{"compound": "(1 0 0)-oriented FeSrBa2O6 surface", "space_group": "I4/m, No. 87", "system": "11.8 Å thick film", "method": "HSEsol", "maximum site-projected spin moment [μB]": 2.723}
{"compound": "(1 0 0)-oriented CoSrNa2O4 surface", "space_group": "I-4, No. 82", "system": "5.7 Å thick film", "method": "HSE06 hybrid DFT", "maximum site-projected spin moment [μB]": 2.141}